Simulation summary

Task: estimate the vdW-DF3-opt2 result for Hf3 S3 Se1 Te2 [P31m].
Answer: energy of formation -1.36 eV/atom

Q: What does HSE06 give for Bi1 Hg1 I3 Zn2 [Pm]?
A: The mean electron mass is 0.07 m_e.

Task: estimate the PBEsol result for Si2 Ti2 V1 [P4/mbm] (-0.5% uniaxial strain along [110]).
Answer: lowest optical phonon at the zone centre (negative if imaginary) 139.7 cm⁻¹

Task: estimate the r²SCAN result for Ba2 Li2 S5 Zr1 [C2/m] (-1% biaxial strain in the (001) plane).
Answer: static permittivity 28.0